DFT results

| Crystal | Symmetry | Case | Theory | Remark | Static dielectric constant κ |
|---|---|---|---|---|---|
| triclinic In2P2S2Te5Se | P1 | +1% uniaxial strain along [010] | PBEsol | doubtful | 19.8 |
| triclinic InBi3Sb4O12 | P1 | - | r²SCAN | - | 23.8 |